formula, system, functional, remark, result
H-terminated Si(111), "reaction Si2H6(g) + H* → Si2H5* + H2(g) (exchange with a surface group; the molecule's Si atom gives one of its own H atoms to the leaving group, and takes the surface's) at a surface Si atom, 1.15 nm² cell", RPBE//r²SCAN+rVV10, not checked against measurements, "adsorption energy before reaction (negative if bound) 0.12 eV; reaction energy (from the separated reactants to the separated products) 0.12 eV; reaction energy (from the separated reactants to the adsorbed products, before desorption) 0.13 eV; desorption energy of the gaseous product 0.00 eV"
"OH-terminated α-cristobalite SiO2(101), 4.9 single SiOH/nm²", "reaction O-AlMe2* + NH3 → O-AlMe(NH2)* + CH4 (co-reactant's ligand exchange; following O-H* + AlMe3 → O-AlMe2* + CH4; the grafted Al is bonded to one O and one OH of the surface), 1.63 nm² cell", HSE06-D3(BJ)//r²SCAN+rVV10, not checked against measurements, "adsorption energy before reaction (negative if bound) -1.05 eV; reaction energy (from the separated reactants to the separated products, at the best site found) -1.17 eV; reaction energy (from the separated reactants to the adsorbed products, before desorption) -0.60 eV"